First-principles data

- ZnAg2Sc (space group P4mm): LDA (remark: doubtful: it includes the strain energy of another functional's geometry) formation enthalpy -0.19 eV atom⁻¹
- TaSn2TiS8 (space group P2/m): r2SCAN+D3(BJ)-ATM formation enthalpy -0.96 eV atom⁻¹
- Sn2In6Mg (space group P-3m1): HSE (remark: doubtful: it includes the strain energy of another functional's geometry) formation enthalpy 0.03 eV atom⁻¹
- ordered ScAgTiSe3.5S0.5 (space group Cm): r²SCAN formation enthalpy -1.30 eV atom⁻¹
- ZrK2F6 (space group C2/c): r2SCAN+SOC formation enthalpy -3.70 eV atom⁻¹
- PtTaTe5 (space group Cmcm): r2SCAN+D3(BJ) formation enthalpy -0.39 eV atom⁻¹
- Cu2CaSi (space group R-3m): r²SCAN formation enthalpy -0.33 eV atom⁻¹
- Al6Cu2AgNi (space group Cm): LDA (remark: doubtful: it includes the strain energy of another functional's geometry) formation enthalpy -0.26 eV atom⁻¹